Simulation summary

Q: What does evGW0@r2SCAN give for a sheet of TeSe2 (#12) (number of layers: 2)?
A: The calculated band gap is 1.84 eV.

Q: What does MACE-MPA-0 (machine-learned potential) give for the (001) Ni8SnAs2 surface (#2) (12.0 Å thick film)?
A: The surface energy is 1.52 J/m².

Task: estimate the PBEsol result for the (110) AgSn4Se5 surface (#87) (13.0 Å thick film).
Answer: work function 4.51 eV

Q: What does PBEsol give for Au substituting for Ni (14-fold site) in Ni2Ge (P63/mmc) (1 in 24)?
A: The density of states within about 0.4 eV of the Fermi level is 0.565 states/eV per atom.